Computed values

| Compound | Symmetry | System | Theory | Remark | Formation energy [eV] |
|---|---|---|---|---|---|
| Al2InGaO6 | R3, #146 | neutral In(Al) (site 1 of 2), pure-element reservoirs, 40-atom supercell | PBE+D4 | doubtful: it includes the strain energy of another functional's geometry | 5.02 |
| Bi3Se4 | R-3m, #166 | neutral N(i), 28-atom simulation cell, Bi-rich chemical potentials | PBE+D3(BJ) | - | 2.26 |